InSbTe2 in R-3m, (10-10) surface, 6.4 Å film by hybrid DFT (HSE06) -> theoretical energy band gap 0.39 eV
Au3Cu7 in C2/m, (100) facet, 13.3 Å film by hybrid DFT (HSE06) -> theoretical energy band gap 0.00 eV
N3Ti4 in I4/mmm, (100) facet, 10.4 Å film by LDA (VWN) -> theoretical energy band gap 0.00 eV
NbO8Sc2Ta in I-4 by DFT (LDA) -> theoretical energy band gap 3.35 eV
CoPt2 in I4_1/amd, (110) facet, 4.0 Å film by DFT (r2SCAN) -> theoretical energy band gap 0.00 eV
Cd3Se3TeZn in Cm, (010) facet, 4.3 Å film by DFT (r2SCAN) -> theoretical energy band gap 2.66 eV
Cr12PdRh3 in Fm-3 by revTPSS -> theoretical energy band gap 0.00 eV
Al4Ga3Hf3Tl2 in F222 by DFT-PBEsol -> theoretical energy band gap 0.00 eV
KO6RuTe in P312, (11-20) facet, 7.8 Å film by hybrid DFT (HSE06) (remark: not the ground state) -> theoretical energy band gap 1.38 eV
AsCsZn in P-6m2, (11-20) facet, 4.2 Å film by hybrid DFT (HSE06) -> theoretical energy band gap 1.78 eV
Al2Ba2Ga2S3Se5 in P1 by PBEsol+D3 -> theoretical energy band gap 2.10 eV
L12 Rh3Ta by DFT (r2SCAN) -> theoretical energy band gap 0.00 eV